Simulation summary

Within r2SCAN, Sc4RhZn2Al in #166 is found to have a R(450 nm) of 44 %, a R(550 nm) of 49 %, a R(633 nm) of 53 % and a R(650 nm) of 53 %. Within r2SCAN, CaTi2Pd9 in #123 is found to have a R(450 nm) of 58 %, a R(550 nm) of 61 %, a R(633 nm) of 66 % and a R(650 nm) of 66 %. Within r2SCAN, CaLaCuGa in #216 is found to have a R(450 nm) of 62 %, a R(550 nm) of 60 %, a R(633 nm) of 53 % and a R(650 nm) of 52 %. La4ZnGa2 in R-3m was studied in r2SCAN, where its R(450 nm) equals 61 %, its R(550 nm) equals 52 %, its R(633 nm) equals 56 % and its R(650 nm) equals 57 %. Nb2CoZn3 in #194 was studied in r2SCAN, where its R(450 nm) equals 53 %, its R(550 nm) equals 56 %, its R(633 nm) equals 55 % and its R(650 nm) equals 55 %. Within r2SCAN, Cu2GaSe3 in Imm2 is found to have a R(450 nm) of 24 %, a R(550 nm) of 18 %, a R(633 nm) of 11 % and a R(650 nm) of 10 %. Within r2SCAN, Ba2LaTeO6 in #87 is found to have a R(450 nm) of 16 %, a R(550 nm) of 13 %, a R(633 nm) of 11 % and a R(650 nm) of 11 %. Ca4MgGa2 in #166 was studied in r2SCAN, where its R(450 nm) equals 58 %, its R(550 nm) equals 45 %, its R(633 nm) equals 49 % and its R(650 nm) equals 52 %.